{"formula": "TiSiC2", "sg": "P63mc", "xc": "r2SCAN", "electron effective mass m* [m0]": 0.39}
{"formula": "WMoS4", "case": "atomically thin sheet, uniaxial ε = +0.75% along the shortest lattice translation", "xc": "PBEsol", "electron effective mass m* [m0]": 0.40}
{"formula": "YSc2InN4", "sg": "Cm", "xc": "PBEsol", "remark": "doubtful", "electron effective mass m* [m0]": 0.40}
{"formula": "Hf3Zr2S10", "sg": "C2/m", "case": "+1% uniaxial strain parallel to [010]", "xc": "PBE", "remark": "doubtful", "electron effective mass m* [m0]": 0.59}